Compound  Symmetry  Functional  Longest distance from H to its first shell of neighbours [Å]
TlTeH  P-1  rVV10  0.753